Calculated properties

BeSe [P63/mmc] by r2SCAN+rVV10 → V/N 15 Å³ per atom
HfAgIn [P63/mmc] by MACE-MPA-0 (machine-learned potential) → V/N 20 Å³ per atom
Lu2SSe2 [Immm] by DFT-PBEsol → V/N 25 Å³ per atom
GeSi4C [Cm] by GFN1-xTB (tight binding) → V/N 19 Å³ per atom